compound; system; theory; remark; initial-state Ga 1s core-level binding energy shift relative to the Ga average in the defect-free film [eV]; initial-state contribution to the Ga 1s binding energy shift, referenced to the same atom with no defect present [eV]
melt-quenched amorphous InGaZnO₄ (quench rate 270 K/ps); "Ga atom (bonded to 4 O; 3.45 Å from the defect) at interstitial H (charge -1; as a hydroxyl; nearest metals Zn at 2.4 Å, Zn at 2.4 Å, In at 2.5 Å, Ga at 2.6 Å and In at 2.6 Å)"; r2SCAN meta-GGA; "not checked against measurements; a learned potential made the glass; metals trap two of the electrons, and in HSE06 such forms are almost never as stable as charge +1; without the cell's charged background, about 0.2 eV higher per unit of positive charge; with the core hole its sign may differ"; -0.46; -0.25